Calculated properties

LaTiAs (space group P4/nmm, #129) | DFT-HSE06 | near-Fermi-level density of states (DOS, window half-width ≈ 0.2 eV): 0.622 states/eV per atom
Zr4Zn3In (space group P4/mmm, #123) | DFT-r2SCAN | near-Fermi-level density of states (DOS, window half-width ≈ 0.2 eV): 0.683 states/eV per atom